When Pt3ZrTeSe7 in P3m1 is calculated with GFN1-xTB (tight binding) (remark: doubtful: it relaxed to a cell whose proportions differ from the given one's by over 8%), the volume is 20.2 Å³ per atom. When VWMoMn in F-43m is calculated with DFT (r2SCAN), the volume is 13.8 Å³ per atom.